Simulation summary

crystal, method, "d_min(Si–Cu), adsorbate Si to surface Cu [Å]", "d_min(H–Cu), adsorbate H to surface Cu [Å]", intra-adsorbate C–C bond length [Å], internal C-N bond length of the adsorbate [Å], internal C-O bond length of the adsorbate [Å], internal O-Si bond length of the adsorbate [Å]
SiH2OCH(CH2N(CH3)2)(CH3) adsorbed on Cu(111), rev-vdW-DF2, 2.30, 1.85, 1.52, 1.48, 1.42, 1.69